At the RPBE//r2SCAN+rVV10 level, the reaction O-Hf(NEtMe)3* + MeNH2 → O-Hf(NHMe)(NEtMe)2* + HNEtMe (co-reactant's ligand exchange; following O-H* + Hf(NEtMe)4 → O-Hf(NEtMe)3* + HNEtMe; the grafted Hf is bonded to one O and one OH of the surface) on α-cristobalite SiO2(101) terminated by 4.9 non-geminal single silanol groups per nm² (cell cross-section 1.63 nm² parallel to the surface) (remark: r2SCAN+rVV10 missed its lab check on barriers; a barrierless path may exist; a lower path may exist; other bonds change too) shows a reverse barrier (from the adsorbed products) of 0.95 eV.
At the scalar-relativistic Hartree-Fock level, the Ge + Hf system (two neutral atoms in free space) (most stable electronic state found, E = 0 for the dissociated atoms) (remark: not checked against measurements) shows an interaction energy (0.8 Å apart) of 462.8 eV and an interaction energy (0.9 Å apart) of 282.8 eV.
At the r2SCAN+rVV10 level, wurtzite GaN alloyed with Ca and Hf at 16.7% and 16.7% of the cation sites, respectively ((0001) layer biaxially strained by +2%, one Ga32Ca8Hf8N48 quasirandom cell, no configurational averaging) (remark: not checked against measurements) shows an electromechanical coupling kt² of 13.0 %.
At the r2SCAN ΔSCF on r2SCAN+rVV10 geometries level, a surface Al atom (bonded to 6 Ni and 4 Al, and to I of the adsorbate; level with the adsorbate-free surface's top heavy atom; one of 2 alike) beside reacted TiI4 (split into I3Ti (on Ni) and I (on Al and Ni)) on bare (110) face of NiAl (at a coverage of 1.08/nm²) (remark: its lab check passed, but had no case like this; other products may be lower) shows a core-level Al 2p3/2 binding-energy shift (relative to the substrate's own line) of 0.22 eV, an initial-state part of the Al 2p3/2 shift (relative to the substrate's own line) of 0.45 eV and a final-state (screening) part of the Al 2p3/2 shift (relative to the substrate's own line) of -0.23 eV.
At the LAK on r2SCAN geometries level, an O atom (bonded to 3 In; 2.73 Å from the defect) at interstitial H (charge -1; as H on metal; nearest metals In at 1.9 Å, In at 2.0 Å, Ga at 2.8 Å, Ga at 3.0 Å and In at 3.1 Å) in In-Ga-Zn oxide (amorphous, 10:1:1 metal atomic ratio) (remark: such values missed their lab check; a learned potential made the glass; usually not the lowest form at this charge) shows a quadrupole coupling C_Q of ¹⁷O of 4.34 MHz.
At the transition-state theory on rev-vdW-DF2//r2SCAN+rVV10 level, the reaction [C4H9O3P]H* + MoCl5 → [C4H9O3P]MoCl4* + HCl at a full inhibitor layer of butylphosphonic acid (bound by BuPO3H2 + OH* → PC4H10O3* + H2O; 5.4 per nm²), less one molecule per cell, on a-Al2O3 (7.2 OH/nm²) (1.11 nm² supercell, gas pressure 10 Pa) (remark: not checked against measurements; a chelated product may be lower; from a constrained structure, not a true saddle; one patch of a glass that a learned potential made; the reference layer relaxed to a lower form; the slab has a lower form; the true top may be higher; with estimated vibrations) shows a log10 of the net rate per site in s⁻¹, ignoring competing reactions (250 °C) of 2.7, a log10 of the net rate per site in s⁻¹, ignoring competing reactions (400 °C) of 1.5 and a log10 of the net rate per site in s⁻¹, ignoring competing reactions (550 °C) of 0.8.
According to r²SCAN, C on O's site next to Ti on Hf's site in monoclinic HfO2 (P21/c) (in its lowest form at each charge) (remark: not checked against measurements) has a relaxation volume (charge +2, Fermi level at the valence band top) of -2.8 Å³, a relaxation volume (charge +2, Fermi level at the conduction band bottom) of -1.1 Å³, a slope of the formation energy with tensile biaxial strain in the (001) plane (charge +2, Fermi level at the valence band top) of 48 meV/% and a slope of the formation energy with tensile strain under uniaxial stress along [100] (charge +2, Fermi level at the valence band top) of 6 meV/%.
According to r2SCAN+rVV10, sphalerite-structure AlN:Sc (25 at.% of cations) (zero stress, one Al36Sc12N48 special quasirandom structure (SQS)) has a lattice constant a of 4.490 Å.
According to LDA, Si-substituted rutile TiO2 (1 Si_Ti per 8-f.u. cell) ((110)-oriented film under 0% biaxial strain, space group C2/m) (remark: not checked against measurements; for one orientation of the dopants) has a strain energy relative to the stress-free cell of 0.0 meV per formula unit and a mean in-plane stress (positive if tensile) of 0.0 GPa.
At the GGA-PBEsol level, randomly placed Al atoms on Mo sites in Mo3Al (Pm-3n, No. 223) (16% of Mo sites, equivalent to 12.0 per 100 total lattice sites) shows a shortest distance from Al to the nearest Al of 2.48 Å, a shortest distance from Al to the nearest Mo of 2.46 Å and a shortest distance from Mo to the nearest Mo of 2.33 Å.
According to transition-state theory on optB88-vdW//r2SCAN+rVV10, bis(tert-butylimido)bis(dimethylamido)molybdenum adsorbed on a full inhibitor layer of butylphosphonic acid (bound by BuPO3H2 → PC4H10O3* + ½ H2; 5.9 per nm²) on clean Mo(110) surface (1.54 nm² supercell, gas pressure 10 Pa) (remark: not checked against measurements; with estimated vibrations) has a log10 of the equilibrium fractional coverage by the intact molecule, ignoring reactions (250 °C) of -8.7.
According to scalar-relativistic r2SCAN, the As + Hf system (two neutral atoms in free space) (lowest electronic state found, unrestricted calculation) (remark: spin-contaminated, so the true ground state's may differ) has a net number of unpaired spins (1.3 Å apart) of 1, a net number of unpaired spins (1.4 Å apart) of 1, a net number of unpaired spins (1.5 Å apart) of 1 and a net number of unpaired spins (1.6 Å apart) of 1.
According to r²SCAN, an O atom (bonded to 2 In and 1 Zn; to 3 In and 1 Zn without the defect; 3.54 Å from the defect) at interstitial H (charge +1; as a hydroxyl; nearest metals Zn at 2.4 Å, Ga at 2.5 Å, In at 2.8 Å, In at 2.9 Å and Zn at 2.9 Å) in am-InGaZnO4 (remark: not checked against measurements; a learned potential made the glass; includes a lasting rearrangement of the glass; without the cell's charged background, about 0.2 eV higher per unit of positive charge; with the core hole its sign may differ) has an initial-state O 1s binding-energy shift (relative to its element's mean in the defect-free film) of -0.37 eV and an initial-state O 1s binding-energy shift (relative to the same atom without the defect) of 0.03 eV.
According to r2SCAN+rVV10, (La, Mo) co-doped monoclinic HfO2 (P21/c) with 12.5% La and 6.25% Mo on the cation sites (zero stress, one Hf26La4Mo2O64 special quasirandom structure (SQS)) (remark: the monoclinic phase is strongly distorted) has an effective coordination number of La of 6.8, a mean bond length of La of 2.396 Å, an effective coordination number of Hf of 6.1, a mean bond length of Hf of 2.109 Å, an effective coordination number of Mo of 5.3 and a mean bond length of Mo of 1.892 Å.
According to r2SCAN ΔSCF on r2SCAN+rVV10 geometries, an N atom (bonded to H and 2 Si, and to Zr of the surface; donating an H bond to O) of intact adsorbed SiMe3(NHSiMe3) on hydroxylated monoclinic ZrO2(-111), with 4.5 bridging OH per nm² (coverage 0.75 per nm²) (remark: not checked against measurements; a bond of the surface opens) has a core-level N 1s binding-energy shift (relative to N bonded to H and 2 Si in gaseous SiMe3(NHSiMe3)) of -0.38 eV, an initial-state part of the N 1s shift (relative to N bonded to H and 2 Si in gaseous SiMe3(NHSiMe3)) of 1.06 eV and a final-state (screening) part of the N 1s shift (relative to N bonded to H and 2 Si in gaseous SiMe3(NHSiMe3)) of -1.44 eV.
According to r2SCAN molecular dynamics, the recoil ejection of O from the surface of initially bare TiN(100), then modified (N replaced by 2 O: 1.4 per nm²) (outermost O atom with 1 O-Ti bond to the surface, recoil along the outward surface normal, 0.71 nm² cell, 0 K) (remark: not checked against measurements) has an outward kinetic energy left to the O once it has escaped (estimated after a recoil of 8.362 eV) of 0.22 eV and an outward kinetic energy left to the O once it has escaped (estimated after a recoil of 10.8 eV) of 2.90 eV.
At the PBEsol on HSE06 geometries level, the Ni(Si) defect in diamond cubic Si (charge +1, spin 1/2, about C3v symmetry, nucleus: Si with 4 Si at 2.35 to 2.36 Å, 5.87 Å from the atom with the most spin, mean of 3 alike) (remark: sensitive to the k-mesh) shows a net spin on the atom (in its Voronoi cell) of 0.026 electrons.
At the r2SCAN+rVV10//rev-vdW-DF2 level, Ru(Me-amd) adsorbed on Ru(10-11) (Me-amd: N,N'-dimethylacetamidinate) (remark: the same calculation in rev-vdW-DF2 missed its lab check) shows a formation energy (against Ru(s), CH4(g), NH3(g) and H2(g)) of 3.49 eV.
According to ωB97M-V//ωB97X-D3(BJ), the fragmentation of gas-phase SnCl2(NH3)⁺ to NH3⁺ and neutral SnCl2 (remark: not checked against measurements) has a dissociation energy at 0 K of 2.28 eV.
According to r²SCAN, antimony-doped SnO2 (space group P42/mnm) with 6.25% of the tin substituted (1.7×10²¹ dopant atoms/cm³) (periodically doped with neutral impurities, r2SCAN cell parameters from before doping, excluding SOC) (remark: not checked against measurements) has a Fermi level above the conduction band edge (undoped host with as many electrons in jellium) of 1.587 eV.
At the ωB97M-V/SMD//B3LYP-D4 level, the intermediate in the aqueous cleavage of the Si-N bond of Si(NHSiH3)3-NH2 (a cluster model of silicon nitride) by water (3 further explicit waters, in pure water, associative path; at this point: adduct) shows a Si-N Wiberg bond order (bond to the leaving group) of 0.34, an intrinsic atomic orbital charge on the central Si of 1.72 e, an intrinsic atomic orbital charge on the leaving N of -0.77 e and a Si-O Wiberg bond order (new bond) of 0.67.
According to r2SCAN+rVV10//rev-vdW-DF2, CHCHC(O)CHCC(a) → CCHC(O)CHCC(a) + H(a) on the Rh(211) facet (remark: not checked against measurements; the slab's lower magnetic state isn't used) has a reaction energy (each species adsorbed separately) of -0.20 eV.
At the detailed balance with unit sticking on optB88-vdW//rev-vdW-DF2 level, adsorbed SiO on the Ni-terminated (100) surface of δ-Ni2Si (axis convention b < a < c) (remark: the same calculation in rev-vdW-DF2 missed its lab check on binding energies) shows a log10 of the desorption rate constant in s⁻¹ (200 °C) of -7.6, a log10 of the desorption rate constant in s⁻¹ (300 °C) of -3.4 and a log10 of the desorption rate constant in s⁻¹ (400 °C) of -0.5.
According to HSE06 on r2SCAN geometries, an O atom (bonded to 2 In and 2 Zn; 3.04 Å from the defect) at an O vacancy (charge 0; the missing O was bonded to 4 Zn; nearest metals Zn at 1.6 Å, Zn at 1.7 Å, Zn at 1.8 Å, Zn at 1.9 Å and Zn at 2.7 Å) in amorphous In-Ga-Zn oxide (In:Ga:Zn = 1:3:6) (remark: such values missed their lab check; a learned potential made the glass) has a quadrupole coupling C_Q of ¹⁷O of 1.52 MHz.